At the r²SCAN level, a sulfur substitutional on phosphorus in In$_{3}$PAs$_{2}$ (Pmm2) (1 of 4 replaced) shows a cell length a of 4.282 angstrom, a unit-cell parameter b of 12.94 angstrom, a lattice parameter c of 6.049 angstrom, a mean dopant–neighbour distance over the 4 closest atoms of 2.661 angstrom and a relative change in mean atomic volume of 1.478 %. According to LAK, the (100) surface of PbSbS2Br (C2/m) (20.5 Å film) has an ionization potential of 5.24 eV.